Simulation summary

Q: What does r2SCAN give for Si in dilute solid solution in Nb4AlC3 MAX phase (remark: it replaces Al)?
A: The heat of solution at saturation is 1.26 eV and the change of volume is -2.5 Å³ per solute atom.